{"compound": "LaZrTi intermetallic", "space_group": "P4/nmm", "method": "DFT (r2SCAN)", "abs. cross section per particle volume (small sphere in water, 400–700 nm) [μm²/μm³]": 13, "abs. cross section per particle volume (small sphere in water, 700–1350 nm) [μm²/μm³]": 3.4}
{"compound": "TaTe₂ (tantalum telluride)", "space_group": "R3̄m", "method": "r²SCAN+rVV10", "abs. cross section per particle volume (small sphere in water, 400–700 nm) [μm²/μm³]": 16, "abs. cross section per particle volume (small sphere in water, 700–1350 nm) [μm²/μm³]": 7.5}
{"compound": "La₄Ir₂In₅ intermetallic", "space_group": "P2/m", "method": "DFT (r2SCAN)", "abs. cross section per particle volume (small sphere in water, 400–700 nm) [μm²/μm³]": 20, "abs. cross section per particle volume (small sphere in water, 700–1350 nm) [μm²/μm³]": 5.4}
{"compound": "SrPd₂ZnGa intermetallic", "space_group": "I4̄m2", "method": "DFT (r2SCAN)", "abs. cross section per particle volume (small sphere in water, 400–700 nm) [μm²/μm³]": 28, "abs. cross section per particle volume (small sphere in water, 700–1350 nm) [μm²/μm³]": 3.9}
{"compound": "BaCu7Zn5", "space_group": "Imm2", "method": "DFT (r2SCAN)", "abs. cross section per particle volume (small sphere in water, 400–700 nm) [μm²/μm³]": 21, "abs. cross section per particle volume (small sphere in water, 700–1350 nm) [μm²/μm³]": 3.0}
{"compound": "ZrCuP (zirconium copper phosphide)", "space_group": "I4/mmm", "method": "DFT (r2SCAN)", "abs. cross section per particle volume (small sphere in water, 400–700 nm) [μm²/μm³]": 14, "abs. cross section per particle volume (small sphere in water, 700–1350 nm) [μm²/μm³]": 7.2}
{"compound": "Ti₆BN₃", "space_group": "P2₁/m", "method": "DFT (r2SCAN)", "abs. cross section per particle volume (small sphere in water, 400–700 nm) [μm²/μm³]": 14, "abs. cross section per particle volume (small sphere in water, 700–1350 nm) [μm²/μm³]": 5.5}
{"compound": "Ti₃Co₄Ga intermetallic", "space_group": "R3̄m", "method": "DFT (r2SCAN)", "abs. cross section per particle volume (small sphere in water, 400–700 nm) [μm²/μm³]": 7.3, "abs. cross section per particle volume (small sphere in water, 700–1350 nm) [μm²/μm³]": 3.3}
{"compound": "Sc₂ZrZn intermetallic", "space_group": "P4/mmm", "method": "DFT (r2SCAN)", "abs. cross section per particle volume (small sphere in water, 400–700 nm) [μm²/μm³]": 18, "abs. cross section per particle volume (small sphere in water, 700–1350 nm) [μm²/μm³]": 6.6}
{"compound": "VMoCr₂ intermetallic", "space_group": "P4/mmm", "method": "DFT (r2SCAN)", "abs. cross section per particle volume (small sphere in water, 400–700 nm) [μm²/μm³]": 7.2, "abs. cross section per particle volume (small sphere in water, 700–1350 nm) [μm²/μm³]": 4.4}
{"compound": "Sr₂Ni₃AgSb₄ (strontium nickel silver antimonide)", "space_group": "P4̄m2", "method": "DFT (r2SCAN)", "abs. cross section per particle volume (small sphere in water, 400–700 nm) [μm²/μm³]": 21, "abs. cross section per particle volume (small sphere in water, 700–1350 nm) [μm²/μm³]": 9.0}
{"compound": "V₆IrGa intermetallic", "space_group": "Amm2", "method": "DFT (r2SCAN)", "abs. cross section per particle volume (small sphere in water, 400–700 nm) [μm²/μm³]": 9.9, "abs. cross section per particle volume (small sphere in water, 700–1350 nm) [μm²/μm³]": 2.8}
{"compound": "CaScRh₂ intermetallic", "space_group": "P4/mmm", "method": "DFT (r2SCAN)", "abs. cross section per particle volume (small sphere in water, 400–700 nm) [μm²/μm³]": 28, "abs. cross section per particle volume (small sphere in water, 700–1350 nm) [μm²/μm³]": 5.5}
{"compound": "TiAgIn₂ intermetallic", "space_group": "P4/mmm", "method": "DFT (r2SCAN)", "abs. cross section per particle volume (small sphere in water, 400–700 nm) [μm²/μm³]": 8.9, "abs. cross section per particle volume (small sphere in water, 700–1350 nm) [μm²/μm³]": 4.5}
{"compound": "Nb2VB6", "space_group": "P6/mmm", "method": "DFT (r2SCAN)", "abs. cross section per particle volume (small sphere in water, 400–700 nm) [μm²/μm³]": 20, "abs. cross section per particle volume (small sphere in water, 700–1350 nm) [μm²/μm³]": 3.6}
{"compound": "SrMg₅Au₃ intermetallic", "space_group": "Cmcm", "method": "DFT (r2SCAN)", "abs. cross section per particle volume (small sphere in water, 400–700 nm) [μm²/μm³]": 22, "abs. cross section per particle volume (small sphere in water, 700–1350 nm) [μm²/μm³]": 3.5}